Simulation summary

monoclinic C12H8CuN8NiO4 (C2/c) by r2SCAN+rVV10 shifted to the HSE06 gap => energy at which direct absorption first reaches 1 per micrometre 3.44 eV, calculated energy difference ΔE (absorption onset minus band gap) 0.29 eV, energy at which direct absorption first reaches 10 per micrometre 3.49 eV, α_dir(589 nm) 0.00 per μm, ideal solar cell efficiency for a 0.5 μm thick absorber with direct absorption only 0.7 %
Na2GaBS4 (I-4) by r2SCAN shifted to the HSE06 gap => energy at which direct absorption first reaches 1 per micrometre 4.43 eV, calculated energy difference ΔE (absorption onset minus band gap) 0.14 eV, energy at which direct absorption first reaches 10 per micrometre 4.82 eV, α_dir(589 nm) 0.00 per μm, ideal solar cell efficiency for a 0.5 μm thick absorber with direct absorption only 0.0 %
trigonal Fr3CeP2O8 (P-3m1) by r2SCAN+U shifted to the HSE06 gap => energy at which direct absorption first reaches 1 per micrometre 5.49 eV, calculated energy difference ΔE (absorption onset minus band gap) 1.36 eV, energy at which direct absorption first reaches 10 per micrometre 7.27 eV, α_dir(589 nm) 0.00 per μm, ideal solar cell efficiency for a 0.5 μm thick absorber with direct absorption only 0.0 %
orthorhombic MoTl2O2F4 (Ama2) by r2SCAN shifted to the HSE06 gap => energy at which direct absorption first reaches 1 per micrometre 4.31 eV, calculated energy difference ΔE (absorption onset minus band gap) 0.14 eV, energy at which direct absorption first reaches 10 per micrometre 4.38 eV, α_dir(589 nm) 0.00 per μm, ideal solar cell efficiency for a 0.5 μm thick absorber with direct absorption only 0.0 %
orthorhombic VTaSr4O8 (Cmmm) by r2SCAN+U shifted to the HSE06 gap => energy at which direct absorption first reaches 1 per micrometre 3.91 eV, calculated energy difference ΔE (absorption onset minus band gap) 1.24 eV, energy at which direct absorption first reaches 10 per micrometre 4.24 eV, α_dir(589 nm) 0.00 per μm, ideal solar cell efficiency for a 0.5 μm thick absorber with direct absorption only 1.3 %
trigonal PbSb2O6 (P-31m) by r2SCAN shifted to the HSE06 gap => energy at which direct absorption first reaches 1 per micrometre 3.78 eV, calculated energy difference ΔE (absorption onset minus band gap) 0.44 eV, energy at which direct absorption first reaches 10 per micrometre 4.71 eV, α_dir(589 nm) 0.00 per μm, ideal solar cell efficiency for a 0.5 μm thick absorber with direct absorption only 0.3 %
orthorhombic CrOCl (Pmmn) by r2SCAN+U+rVV10 shifted to the HSE06 gap => energy at which direct absorption first reaches 1 per micrometre 3.53 eV, calculated energy difference ΔE (absorption onset minus band gap) 0.24 eV, energy at which direct absorption first reaches 10 per micrometre 4.31 eV, α_dir(589 nm) 0.00 per μm, ideal solar cell efficiency for a 0.5 μm thick absorber with direct absorption only 1.1 %
triclinic C10H5ClO3 (P-1) by r2SCAN+rVV10 shifted to the HSE06 gap => energy at which direct absorption first reaches 1 per micrometre 3.73 eV, calculated energy difference ΔE (absorption onset minus band gap) 0.09 eV, energy at which direct absorption first reaches 10 per micrometre 3.88 eV, α_dir(589 nm) 0.00 per μm, ideal solar cell efficiency for a 0.5 μm thick absorber with direct absorption only 0.5 %
tetragonal MnFr2Cl4 (I4/mmm) by r2SCAN+U+rVV10 shifted to the HSE06 gap => energy at which direct absorption first reaches 1 per micrometre 5.59 eV, calculated energy difference ΔE (absorption onset minus band gap) 0.42 eV, energy at which direct absorption first reaches 10 per micrometre 6.12 eV, α_dir(589 nm) 0.00 per μm, ideal solar cell efficiency for a 0.5 μm thick absorber with direct absorption only 0.0 %
K2Tl2P2S6 (C2/m) by r2SCAN+rVV10 shifted to the HSE06 gap => energy at which direct absorption first reaches 1 per micrometre 3.43 eV, calculated energy difference ΔE (absorption onset minus band gap) 0.23 eV, energy at which direct absorption first reaches 10 per micrometre 3.86 eV, α_dir(589 nm) 0.00 per μm, ideal solar cell efficiency for a 0.5 μm thick absorber with direct absorption only 1.6 %
monoclinic TiCeRbS4 (P21/m) by r2SCAN+rVV10 shifted to the HSE06 gap => energy at which direct absorption first reaches 1 per micrometre 3.13 eV, calculated energy difference ΔE (absorption onset minus band gap) 0.01 eV, energy at which direct absorption first reaches 10 per micrometre 4.86 eV, α_dir(589 nm) 0.00 per μm, ideal solar cell efficiency for a 0.5 μm thick absorber with direct absorption only 2.1 %
triclinic CsB9H14 (P-1) by r2SCAN shifted to the HSE06 gap => energy at which direct absorption first reaches 1 per micrometre 4.74 eV, calculated energy difference ΔE (absorption onset minus band gap) 0.02 eV, energy at which direct absorption first reaches 10 per micrometre 4.77 eV, α_dir(589 nm) 0.00 per μm, ideal solar cell efficiency for a 0.5 μm thick absorber with direct absorption only 0.0 %